r2SCAN with HSE06 band edges gives Mo(V) in BiMgVO5 (No. 14) (remark: further charges may be stable) a FWHM at 300 K of the luminescence from hole capture by a centre of charge 0 of 0.67 eV.
r2SCAN with HSE06 band edges predicts that Sn(Ga) in OsGa3 (No. 136) (8j site at (0.35, 0.35, 0.27), most favorable growth conditions for the defect) (remark: further charges may be stable) has a defect formation energy E^f for a mid-gap Fermi level of 0.29 eV.
r2SCAN meta-GGA gives Gd3NbO7(-112) surface (No. 2) (outermost layer O, subsurface O and O) an outward relaxation of surface O atoms relative to the slab center of -0.18 Å.
HSE06 hybrid DFT gives SrYAgSe3(011) surface (No. 63) (outermost layer Ag, subsurface Se, from the bulk band edges) an ionisation energy of 5.78 eV.
r2SCAN meta-GGA predicts that ordered W0.5Mo0.5(001) surface (No. 65) (outermost layer Mo, subsurface W) has an E_vac − E_F of 4.54 eV.
r2SCAN on a learned potential's paths gives O migration by the vacancy mechanism in HfZrO4 (Cmmm) (charge: -2, path: the easiest that leads in all three directions) a migration energy for three-dimensional diffusion of 1.16 eV.
HSE06 hybrid DFT gives diffusion of interstitial Mo in zinc(II) oxide (+4 charge state, unpaired electrons: 2) (remark: In r2SCAN a form with the displaced host atom further from the guest, or the host further rearranged, lies up to 0.8 eV below the lowest compact form) an energy barrier for migration within the (0 0 1) plane of 1.13 eV.
HSE06 hybrid DFT gives interstitial H in I-Cu2WS4 (I-42m) a donor level (+/0) above E_v of 1.15 eV, a donor level (+/0) below E_c of 1.18 eV, an acceptor level (0/-) above E_v of 2.28 eV and an acceptor level (0/-) below E_c of 0.05 eV.